formula	case	functional	remark	lower limit of log10 of the uptake rate on Ru(0001) over that on Ta2O5 (150 °C)	lower limit of log10 of the uptake rate on Ru(0001) over that on Ta2O5 (250 °C)	lower limit of log10 of the uptake rate on Ru(0001) over that on Ta2O5 (350 °C)	upper limit of log10 of the uptake rate on Ru(0001) over that on Ta2O5 (150 °C)	upper limit of log10 of the uptake rate on Ru(0001) over that on Ta2O5 (250 °C)	upper limit of log10 of the uptake rate on Ru(0001) over that on Ta2O5 (350 °C)
bare Ru(0001) vs. a-Ta2O5 (4.7 OH/nm²)	initial uptake of (1,3-cyclohexadiene)(p-cymene)ruthenium with no inhibitor, P_prec = 10 Pa	transition-state theory on r2SCAN+rVV10 (no better than guessing on published processes)	this method missed its lab check on sticking probabilities; first steps on ideal surfaces, not a film's selectivity; one patch of a glass that a learned potential made; the limits are for a further step that takes 1 s or no time; the slab has a lower form; this approach missed its lab check on selectivity; uptake on Ru(0001) may be too high; uptake on Ta2O5 may be too low	0.0	2.1	2.9	8.9	11.2	12.7